amorphous In-Ga-Zn-O (In:Ga:Zn = 1:1:4), In atom (bonded to 6 O; 3.82 Å from the defect) at an O vacancy holding two H (charge 0; as two H on metals; the missing O was bonded to 2 In and 2 Zn; nearest metals In at 2.0 Å, Zn at 2.1 Å, Zn at 2.2 Å, In at 2.9 Å and Ga at 3.1 Å) by r2SCAN meta-GGA (remark: such values missed their lab check, which had only other elements; a learned potential made the glass) => ¹¹⁵In NMR quadrupolar coupling parameter C_Q -184 MHz, quadrupolar asymmetry parameter ηQ 0.88
amorphous In2O3, In atom (bonded to 5 O; to 6 O without the defect; 2.66 Å from the defect) at an O vacancy (charge 0; the missing O was bonded to 4 In; nearest metals In at 1.7 Å, In at 2.0 Å, In at 2.3 Å, In at 2.7 Å and In at 3.4 Å) by LAK on r2SCAN geometries (remark: such values missed their lab check, which had only other elements; a learned potential made the glass) => ¹¹⁵In NMR quadrupolar coupling parameter C_Q 144 MHz